{"compound": "amorphous In-Ga-Zn-O (In:Ga:Zn = 1:3:2)", "system": "O atom (neighbours Ga at 1.87 Å (which has 4 O), Ga at 1.89 Å (4 O), Zn at 2.10 Å (4 O); 2.52 Å from the defect) at an O vacancy with one H 3.9 Å away (charge -1; as H on metal; the missing O was bonded to 2 Ga and 1 Zn; the metals nearest to the vacant site are Zn at 1.2 Å, Ga at 1.8 Å, Ga at 2.2 Å, Zn at 3.1 Å and Zn at 3.6 Å)", "method": "HSE06 ΔSCF on r²SCAN geometries", "remark": "not checked against measurements; a learned potential made the glass; metals trap two of the electrons, and in HSE06 such forms are almost never as stable as charge +1; includes a lasting rearrangement of the glass; without the cell's charged background, about 0.2 eV higher per unit of positive charge", "core-level O 1s binding-energy shift (relative to its element's mean in the defect-free film) [eV]": 0.20}
{"compound": "diamond-cubic germanium", "space_group": "Fd-3m", "system": "copper substitutional, at the measured lattice, charge -1, spin 1, about C3v symmetry, nucleus: Ge with 1 Cu at 2.35 Å and 3 Ge at 2.44 to 2.46 Å, 2.35 Å from the atom with the most spin, mean of 3 alike", "method": "DD-PBE0 on HSE06 geometries", "remark": "the ground state is unsure; probably depends on the cell's size; sensitive to the k-mesh; the isotropic part lacks core polarization", "isotropic ⁷³Ge hyperfine coupling a [MHz]": -25.0, "axial ⁷³Ge hyperfine coupling b (A∥ = a + 2b) [MHz]": -3.66}
{"compound": "otherwise clean GaN(11-20)", "system": "reaction N2H4(g) + H* → N2H3* + H2(g) (exchange with a surface group; the molecule's H atom bonds to the surface group's H atom, and the rest of the molecule stays on the surface) at a surface Ga atom, 1.14 nm² cell", "method": "r²SCAN+rVV10", "zero-point correction to the activation barrier (from the adsorbed state) [eV]": -0.15, "zero-point correction to the transition-state energy (relative to the separated reactants) [eV]": -0.05, "zero-point correction to the adsorption energy before reaction [eV]": 0.10, "zero-point correction to the reaction energy (from the separated reactants to the separated products) [eV]": -0.16}
{"compound": "product complex (PC) for the ligand exchange MoO2I2(g) + Al(C2H5)3(g) → MoO2(C2H5)I(g) + Al(C2H5)2I(g)", "system": "multiplicity: singlet", "method": "ωB97X-D3(BJ)", "Mo-I distance (bond that the reaction breaks) [Å]": 2.97, "Mo-I Mayer bond order (bond that the reaction breaks)": 0.62, "Al-C distance (bond that the reaction breaks) [Å]": 4.15, "Al-C Mayer bond order (bond that the reaction breaks)": 0.00, "Mo-C distance (bond that the reaction forms) [Å]": 2.10, "Mo-C Mayer bond order (bond that the reaction forms)": 1.08}
{"compound": "VN", "space_group": "P-6m2", "system": "Os on N's site", "method": "DFT-r2SCAN", "remark": "not checked against measurements", "solution energy (against bulk Os and N2) [eV]": 11.15}
{"compound": "CH3-terminated Si(111)", "system": "one impact of a neutral 25 eV Ar atom, 0° incidence, line of flight 1.03 Å from a H atom sitting 2.3 Å above the top and 1.30 Å from another H atom sitting 2.3 Å above the top, T_slab = 0 K, depths below the topmost host atom (negative above)", "method": "r²SCAN molecular dynamics", "remark": "one trajectory, not a mean", "depth of the projectile (at 416.4 fs) [Å]": 1.67}
{"compound": "H_i near the o-HfO2(100)/a-SiO2 interface", "system": "on the a-SiO2 side, 2.8 Å from interface 2, bonds: 1 O at charge +1, 1 Hf and 1 Si at charge -1", "method": "HISS", "remark": "one site in one model; a metastable level in HSE06; its depth differs with its charge; the same calculation in HSE06 missed its lab check", "transition level above valence band of orthorhombic HfO2 (0/-1) [eV]": 3.06}
{"compound": "amorphous Si3N4 with 4.3 NH2 and 4.3 NH per nm²", "system": "C atom (in a molecule with no bond to the surface; bonded to 3 H and C; one of 2 alike) of intact adsorbed Ru(EtCp)2, coverage 0.86 per nm²", "method": "PBEsol ΔSCF on r²SCAN+rVV10 geometries", "remark": "its lab check passed, but had no case like this; one small patch, and a learned potential made the glass; the surface is metastable, as it has a lower form", "core-level C 1s binding energy (from the vacuum level of the adsorbate-free surface, calibrated to one measured line) [eV]": 289.11}
{"compound": "zinc-blende gallium monophosphide", "space_group": "F-43m", "system": "silicon atom occupying a gallium lattice site complexed with a cadmium atom occupying a gallium lattice site, charge 0, Cs symmetry, local vibrational mode: the 3rd highest of 3", "method": "DFT-r2SCAN", "isotope shift of the harmonic wavenumber (³⁰Si in place of ²⁸Si at the defect's Si) [cm-1]": -8.0}
{"compound": "α-quartz germanium oxide", "system": "silicon atom occupying a germanium lattice site complexed with a hafnium atom occupying a germanium lattice site, charge 0, C1 symmetry, local vibrational mode: the 3rd highest of 9, mainly a stretch of O-Si", "method": "DFT-r2SCAN", "remark": "its lab check passed, but had no case like this; may lie within the host's longitudinal optical band", "isotope shift of the harmonic wavenumber (³⁰Si in place of ²⁸Si at the defect's Si) [cm-1]": -5.6}
{"compound": "free pair of neutral lutetium and rhenium atoms", "system": "head-on approach along the lowest potential curve found, at the stated c.m. energy", "method": "scalar-relativistic CCSD(T)", "remark": "not checked against measurements", "distance of closest approach (at 300 eV) [Å]": 0.972}
{"compound": "SiO2 on GaN(1-100)", "system": "Si atom (bonded to 3 O at 1.59 to 1.71 Å and 1 N at 1.73 Å; 3.1 Å from the defect's centre; 0.9 Å into the amorphous SiO2 from the interface) at a Ga dangling bond (backed by three N) with added H (charge +2; 0.3 Å into the amorphous SiO2 from the interface) in a stack", "method": "PBEsol ΔSCF on HSE06 geometries", "remark": "atoms' shifts narrowly missed their lab check; one small model of the interface; the passivant doesn't stay bonded at the defect; a bond of the stack has broken; the defect has rebonded away from its first site; the frozen core made Si's shifts 12% too large in test molecules", "core-level Si 2p binding-energy shift (relative to the same atom without the defect) [eV]": 1.88, "initial-state part of the Si 2p shift (relative to the same atom without the defect) [eV]": 1.90, "final-state (screening) part of the Si 2p shift (relative to the same atom without the defect) [eV]": -0.02}